Calculated properties

monoclinic hafnia, interstitial Hf (Hf_i), M_tot = 1 μ_B at q = +3, M_tot = 0 μ_B at q = +2 | r²SCAN (remark: such values missed their lab check) | energy released on relaxing charge state +3 from the equilibrium geometry of charge state +2 to its own: 0.79 eV | Huang–Rhys factor in charge state +3, starting from the geometry of charge state +2: 26 | effective phonon energy at charge +3, +3/+2 configuration coordinate: 23 meV | energy released on relaxing charge state +2 from the equilibrium geometry of charge state +3 to its own: 0.70 eV | Huang–Rhys factor in charge state +2, starting from the geometry of charge state +3: 23 | effective phonon energy at charge +2, +3/+2 configuration coordinate: 21 meV
gas-phase dissociative ionization e⁻ + GeCl(NMe2) → GeCl + NMe2⁺ + 2 e⁻ | PBE0-D3(BJ)//ωB97X-D3(BJ) (remark: not checked against measurements; a ground state's spin is unsure; the ion is taken intact, though it has a lower isomer) | thermodynamic threshold (T = 0 K): 11.91 eV